Calculations on the reaction Ga (adatom) + Al (top layer) → Ga (top layer) + Al (adatom) (incorporation of an adatom) on clean AlN(11-20) surface (1.07 nm² simulation cell) with r²SCAN+rVV10 (remark: includes a rearrangement of the surface) yield a mean Ga–host bond length (Ga as an adatom) of 2.68 angstrom and an average Ga–substrate bond length for Ga incorporated in the top layer of 2.12 angstrom.
Calculations on a neutral Ga atom on Si's site in clean silicon(001)-2×1 with its top two layers of germanium (2.36 nm² simulation cell) with r²SCAN+rVV10 yield a mean length of the Ga atom's bonds to the host (in the third atomic layer (between the dimer rows)) of 2.42 Å, a mean length of the Ga atom's bonds to the host (in the fourth atomic layer (between the dimer rows)) of 2.40 Å, a mean length of the Ga atom's bonds to the host (in the fourth atomic layer (under a dimer row)) of 2.39 Å, a mean Ga-host bond distance (Ga in the 6th atomic layer) of 2.38 angstrom and a mean length of the Ga atom's bonds to the host (in the ninth atomic layer) of 2.38 Å.